DFT results

Q: What does B3PW91 give for CsKTlTaSe<sub>4</sub> (I222)?
A: The energy of mixing from K2TlTaSe4 and Cs2TlTaSe4 in the I-42m structure is 1.764 meV/atom.